First-principles data

Ir$_{2}$AlGa (space group P4/mmm, no. 123) by DFT-LDA (remark: doubtful: the cell and its end members may not have kept one structure) -> enthalpy of mixing ΔH$_{mix}$ from the Pm$\bar{3}$m end members IrGa and IrAl 10.55 meV/atom